Simulation summary

compound  symmetry  functional  Voigt–Reuss–Hill shear modulus [GPa]  Hill Young's modulus EH [GPa]  Hill-averaged Poisson ratio  polycrystalline P-wave velocity [km s⁻¹]  transverse elastic wave velocity in the polycrystal [km s⁻¹]  Debye temperature from elastic constants [K]
TiTaRe2  Pmmm, No. 47  SevenNet-l3i5 (machine-learned potential)  32.03  92.16  0.439  4.313  1.427  192.4